We ran r2SCAN+rVV10 on the reaction O-Ge(OEt)3* + H2O → O-Ge(OH)(OEt)2* + EtOH (co-reactant's ligand exchange; following O-H* + Ge(OEt)4 → O-Ge(OEt)3* + EtOH; the grafted Ge is bonded to one O of the surface) on (101)-oriented alpha-cristobalite SiO₂ with a silanol number of 4.9 OH/nm2 (all single silanols) (1.63 nm² surface cell) (remark: charges from the smooth valence density) and found that its net charge on the reacting Ge atom from Bader analysis of the transition state is 2.51 e.